AbbA BcA stacking of ZrSSe (S-Zr-Se, bottom to top) on GaSe, stacking listed bottom to top, anions in uppercase, layers strained to a common in-plane lattice constant; optB86b-vdW (remark: not checked against measurements); energy of the valence band top measured from the vacuum level above: -5.996 eV; conduction band edge with respect to the vacuum level above the slab: -5.331 eV